formula & symmetry & theory & remark & mixing energy relative to Ba2LaRuO6 and Ba2LaRuS6 in the Fm-3m structure [meV/atom] \\
\hline
orthorhombic Ba2LaRuS3O3 & Fmm2, no. 42 & SOGGA & doubtful: it includes the strain energy of another functional's geometry & 54.86 \\
tetragonal Ba2LaRuS5O & I4mm, no. 107 & HISS & not the ground state; doubtful: it includes the strain energy of another functional's geometry & 2.114 \\